Within ωB97M-V//ωB97X-D3(BJ), gaseous InCl(OtBu) (name: (tert-butoxo)chloroindium) is found to have an In(5s) character of the attached electron's orbital at the anion's equilibrium geometry of 46 %, an In(5p) character of the attached electron's orbital at the anion's equilibrium geometry of 18 %, a Cl(3p) character of the attached electron's orbital at the anion's equilibrium geometry of 16 %, an O(2p) character of the attached electron's orbital at the anion's equilibrium geometry of 12 % and an RMS radius of the excess-electron orbital in the relaxed anion of 2.2 Å. gaseous InCl2(NEtMe) (name: dichloro(ethylmethylamido)indium) was studied in ωB97M-V//ωB97X-D3(BJ), where its In(5s) character of the attached electron's orbital at the anion's equilibrium geometry equals 34 %, its In(5p) character of the attached electron's orbital at the anion's equilibrium geometry equals 23 %, its Cl(3p) character of the attached electron's orbital at the anion's equilibrium geometry equals 16 %, its N(2p) character of the attached electron's orbital at the anion's equilibrium geometry equals 15 %, its fraction of the relaxed anion's excess-electron orbital outside the occupied free-atom shells equals 7 % and its RMS radius of the excess-electron orbital in the relaxed anion equals 2.2 Å. gaseous InMe(NEt2) (name: (diethylamido)(methyl)indium) was studied in ωB97M-V//ωB97X-D3(BJ), where its In(5s) character of the attached electron's orbital at the anion's equilibrium geometry equals 34 %, its In(5p) character of the attached electron's orbital at the anion's equilibrium geometry equals 33 %, its C(2p) character of the attached electron's orbital at the anion's equilibrium geometry equals 18 %, its fraction of the relaxed anion's excess-electron orbital outside the occupied free-atom shells equals 4 % and its RMS radius of the excess-electron orbital in the relaxed anion equals 2.2 Å.